Compound, Symmetry, System, Functional, Remark, Change in rigid work of separation per Pd atom relative to the pure crystal [eV], Maximum traction under rigid separation (estimated at the r2SCAN peak-traction opening) [GPa], Relative change in cohesive strength vs. the pure crystal (estimated at the r2SCAN peak-stress separation) [%]
Al, Fm-3m, "cleavage fracture on a (111) plane decorated with Pd_Al substitutional defects, 3.63 Pd atoms/nm² (1 per 4 primitive surface cells), charge-neutral supercell, cleaved between atomic layers 2.30 Å apart", r2SCAN+rVV10 on r2SCAN geometries, not checked against measurements, 0.07, 14.5, 3.8